- Ti2Rh2AsP in P-4m2, no. 115: vdW-DF3-opt2 mixing enthalpy with respect to F-43m TiRhAs and F-43m TiRhP 4.946 meV atom⁻¹